Simulation summary

1. underdense amorphous InGaZnO4 of density 5.53 g/cm³, O atom (bonded to 2 In and 2 Zn; 3.55 Å from the defect) at interstitial H (charge +1; as a hydroxyl; nearest metals Zn at 2.5 Å, Ga at 2.7 Å, In at 2.8 Å, Zn at 2.9 Å and Zn at 3.0 Å): LAK on r2SCAN geometries (remark: such values missed their lab check; a learned potential made the glass) nuclear quadrupole coupling constant C_Q of ¹⁷O 1.16 MHz
2. hydroxylated α-cristobalite SiO2(101) (single silanols, 4.9 OH/nm²), band of the O-H stretch of hydrogen-bonded OH bonded to Si (2 modes per cell) at the reacting site before the step Hf-O-H* + ZrCl4 → Hf-O-ZrCl3* + HCl (earlier: HfCl4 binds at O-H and loses Cl as HCl, then H2O replaces the grafted group's Cl with OH, releasing HCl (three times)), simulation cell of 1.6 nm²: rev-vdW-DF2 (remark: such values missed their lab check in r2SCAN+rVV10) intensity-weighted mean harmonic frequency 3206 1/cm
3. adatom of molybdenum on (321)-oriented b.c.c. molybdenum, unreconstructed: r2SCAN (remark: this method missed its lab check) Em∥, migration barrier in the [-111] direction 0.67 eV, E_act for diffusion along [-111] (formation energy + hopping barrier) 1.30 eV, diffusion barrier Em perpendicular to [-111] 1.63 eV, E_f + Em for diffusion perpendicular to [-111] 2.26 eV
4. H–Si(100)(2×1) with one Si–H bond per dimer atom, gain peak (mostly the antisymmetric deformation of CH3 bonded to C) in the infrared difference spectrum (after less before, reacting groups only, field normal to the surface, 20 cm-1 line width) of the step Si-H* + Hf(NEtMe)4 → Si-NEtMe* + HfH(NEtMe)3, simulation cell of 1.2 nm²: r2SCAN+rVV10 (remark: the product may have lower forms) harmonic frequency 1475 1/cm
5. the gas-phase ion-pair formation e⁻ + SnF4(NMe3) → SnF3(NMe3)⁺ + F⁻ + e⁻: r2SCAN-D4//ωB97X-D3(BJ) (remark: not checked against measurements) minimum energy thermochemically required for the reaction at 0 K 8.76 eV
6. hcp Ru(0001) roughened by a two-layer-high mound of about one monolayer of its own atoms, 101 Å² surface cell: PBEsol + Boltzmann transport (remark: the same calculation in r2SCAN missed its lab check) non-specularity 1 − p of electron scattering (0 if specular) 0.847, dρ/d(1/t) per surface in the thick-film limit 6.09 μΩ cm nm
7. hydroxylated monoclinic HfO2(-111), with 2.3 terminal OH and 2.3 bridging OH per nm², C atom (bonded to 2 F and 2 C; one of 4 alike) of intact adsorbed octafluorocyclobutane, coverage 0.76 per nm²: r2SCAN ΔSCF on r2SCAN+rVV10 geometries (remark: its lab check passed, but had no case like this) C 1s XPS binding energy referred to the vacuum level of the surface before adsorption and calibrated to a single measured peak 296.63 eV